- amorphous Ge31Sb11Te58: r2SCAN with HSE06's shift (remark: a learned potential made the glass) refractive index at 1550 nm 4.810
- amorphous Si33Se67: r2SCAN with HSE06's shift (remark: a learned potential made the glass) refractive index at 1550 nm 2.096
- amorphous Si25Sb10As7Se58: r2SCAN with HSE06's shift (remark: a learned potential made the glass) refractive index at 1550 nm 2.472
- amorphous Ge38Sb27Se35: r2SCAN with HSE06's shift (remark: a learned potential made the glass) refractive index at 1550 nm 4.430